First-principles data

W$_{2}$Mo$_{2}$SeTe$_{7}$ in Pm by LDA (remark: doubtful: it includes the strain energy of another functional's geometry) => formation energy -0.25 eV/atom
BaAl$_{2}$SnO$_{6}$ in P4/mmm by PW91 => formation energy -2.30 eV/atom
CaSn in Cmcm by PBEsol => formation energy -0.70 eV/atom [experiment: formation enthalpy = -38 kcal/mol (298 K)]
WMoS$_{2}$Te$_{2}$ in P3m1 by rVV10 => formation energy -0.44 eV/atom
CuAu-ordered Ga2AsSb in P-4m2 by MACE-MPA-0 (machine-learned potential) => formation energy -0.23 eV/atom
L12 NbRh$_{3}$ by PBEsol => formation energy -0.55 eV/atom
KNiV$_{2}$O$_{7}$ in P2/c by PBE+U => formation energy -2.04 eV/atom
NaLaTi2O6 in Amm2 by LDA (remark: doubtful: it includes the strain energy of another functional's geometry) => formation energy -3.39 eV/atom
MgZnSe2 in Imma by PBEsol => formation energy -0.82 eV/atom
BiPN$_{2}$Cl$_{4}$ in Cm by PBE+D3(BJ) => formation energy -0.20 eV/atom
Ta5Ge3 in P63/mcm by PBEsol => formation energy -0.34 eV/atom
FeNi in R$\bar{3}$m by PBEsol => formation energy 0.01 eV/atom
TiMo in R$\bar{3}$m by PBE => formation energy 0.18 eV/atom
Ga$_{3}$P$_{2}$As in Imm2 by PW91 => formation energy -0.40 eV/atom
Sn$_{4}$S$_{5}$Se$_{3}$ in Cm by TPSS (remark: doubtful: it includes the strain energy of another functional's geometry) => formation energy -0.43 eV/atom
Sr$_{5}$Bi$_{3}$ in P6$_{3}$/mcm by revPBE+D3(BJ) (remark: doubtful: it includes the strain energy of another functional's geometry) => formation energy -0.91 eV/atom